Computed values

Within r2SCAN, a Si dangling bond (backed by three N) with B in place of the Si near the interface of Si3N4 on the polar faces of Al0.25Ga0.75N (5.1 Å into the amorphous Si3N4 from interface 2, the N face, (000-1), of Al0.25Ga0.75N against Si3N4) (remark: one site in one model; shallow levels aren't counted) is found to have a lowest-energy charge state over the entire Al0.25Ga0.75N bandgap of 0.00 e.